With r²SCAN on HSE06 geometries, we obtain for Ir on Hf's site in monoclinic HfO2 (P21/c) (charge 0, spin 1/2, about C1 symmetry, nucleus: O with 1 Ir at 1.97 Å and 2 Hf at 2.07 to 2.09 Å, 1.97 Å from the atom with the most spin) an electric quadrupole interaction constant eQV_zz/h of O-17 of -5.45 MHz and a net spin within the atom's Voronoi cell of 0.027 electrons.